{"formula": "SrHf2H6", "sg": "P4/nmm", "xc": "r²SCAN", "calculated band gap [eV]": 0.00}